Calculated properties

Compound, Space group, Case, Functional, Remark, Specific surface energy [J/m2], experimental value
HgIn₄Se₉Zn₂(101̄) surface, "C2, no. 5", -, r2SCAN+rVV10, -, 0.6, -
O₂Ti(101) surface, "P4₂/n, no. 86", -, r2SCAN, -, 0.9, "O2Ti (rutile, P42/mnm): mean surface energy = 2.2 J/m² (calorimetry)"
tetragonal WSi2, I4/mmm, (103) surface, r2SCAN, -, 2.6, -
Fe₂MnNTi₃(110) surface, "Fd3̄m, no. 227", -, r2SCAN, -, 2.4, -
Be₄Mn₄Nb₃Sc(010) surface, "Pmm2, no. 25", -, r2SCAN, -, 2.3, -
As₂C₃Hf₄V(101̄1) surface, "P3̄m1, no. 164", -, PBEsol, -, 2.1, -
Ag₂K₈S₈W(101̄) surface, "C2, no. 5", -, r2SCAN, perhaps lowered by a distortion, 0.3, -
LuN₃Tc(110) surface, "Pnma, no. 62", -, r2SCAN, -, 0.9, -
ZnMn4O5, P63mc, (10-10) surface, r2SCAN+U, -, 1.0, -
Mn₃Si(210) surface, "Pm3̄n, no. 223", -, r2SCAN, -, 1.5, -
AlC₃Ti₄(101̄0) surface, "P6₃/mmc, no. 194", -, r2SCAN, -, 2.1, -
Pd3Se4, Fd-3m, (110) surface, r2SCAN, -, 0.6, -